RuSi (Pm-3m), antisite disorder, long-range order parameter 0.51, where 1 is ordered and 0 random / DFT (PBEsol) (remark: the lattice partly rebuilt itself on relaxing; a cell changed shape, which a film might not allow) / d_min(Ru–Ru) 2.47 Å / shortest Ru–Si distance 2.24 Å / d_min(Si–Si) 2.31 Å